Simulation summary

compound	theory	remark	result
TaSb2(10-1) deposited on MnIr(110)	r2SCAN+rVV10	-	work of interfacial separation 2.54 J m⁻²; shortest distance across the interface 2.59 Å; Φ(TaSb2) − Φ(MnIr) -0.03 eV
crystalline WZrN2/a-Al2O3 stack	DFT (r2SCAN)	a learned potential made the glass	Φm of the separated electrode 4.014 eV; unrelaxed work of adhesion 1.384 J m⁻²